mBEEF predicts that the (110) face of TiTe$_4$ (space group P4/mcc) (film thickness 9.1 Å) has an electron affinity of 4.81 eV.
DFT (r2SCAN) predicts that the (100) face of SnCu$_2$S$_3$ (space group Cmc2$_1$) (film thickness 11.4 Å) has an electron affinity of 4.49 eV.
DFT (r2SCAN) gives the (10-10) face of CoV$_2$BaO$_8$ (space group P-3) (film thickness 8.9 Å) an electron affinity of 7.03 eV.
hybrid DFT (HSE06) predicts that the (100) face of TiCdNa$_2$O$_4$ (space group I-4) (film thickness 5.1 Å) has an electron affinity of 2.20 eV.
hybrid DFT (HSE06) predicts that a freestanding sheet of SnB$_2$O$_3$F$_2$ (space group P31m) (2-layer-thick film) (remark: doubtful) has an electron affinity of 11.31 eV.
hybrid DFT (HSE06) gives the (11-20) face of NiRuTa$_2$Si$_2$ (space group R3m) (film thickness 4.1 Å) an electron affinity of 4.13 eV.
hybrid DFT (HSE06) predicts that the (010) face of RbH$_2$OF (space group Pnma) (film thickness 4.1 Å) (remark: doubtful: the cells may differ in a second way, such as a distortion that only some of them made, so their differences needn't come from the stated change) has an electron affinity of 0.85 eV.
DFT-LDA predicts that a freestanding sheet of TiHf$_3$S$_4$Se$_4$ (space group Cm) (2-layer-thick film) has an electron affinity of 5.70 eV.
DFT (PBEsol) predicts that the (010) face of SnAg$_2$Se$_2$Te (space group Cmc2$_1$) (film thickness 7.5 Å) has an electron affinity of 4.40 eV.
DFT (r2SCAN) gives the (001) face of AgLuTe$_2$ (space group P-42$_1$m) (film thickness 9.2 Å) an electron affinity of 3.44 eV.
DFT (PBEsol) gives the (11-20) face of Sr$_2$TeBr$_2$ (space group P-3m1) (film thickness 9.5 Å) an electron affinity of 2.21 eV.
HSE12 predicts that the (001) face of CsC$_2$N$_5$ (space group C2/c) (film thickness 6.0 Å) has an electron affinity of 1.25 eV.
DFT (r2SCAN) predicts that the (11-20) face of GaAgTe$_2$ (space group R3m) (film thickness 4.4 Å) has an electron affinity of 3.64 eV.
DFT (r2SCAN) gives the (11-20) face of Li$_2$HCl (space group R-3m) (film thickness 11.6 Å) an electron affinity of 1.40 eV.
DFT (r2SCAN) gives the (100) face of ZnCd$_4$S$_4$Te (space group I-4m2) (film thickness 8.3 Å) an electron affinity of 4.01 eV.
DFT (PBEsol) gives the (100) face of ZnCd$_2$S$_2$Te (space group Imm2) (film thickness 8.3 Å) an electron affinity of 4.06 eV.